With r2SCAN meta-GGA, we obtain for Se on the N site of a two-Si-coordinated N dangling bond near the interface of Si₃N₄ on the polar surfaces of GaN (a-Si₃N₄/GaN(0001̄) N-face, interface 2, 2.5 Å into the a-Si₃N₄) (remark: one site in one model; the same calculation in HSE06 missed its lab check) a defect transition level (+1/0) above EV of GaN of 1.12 eV.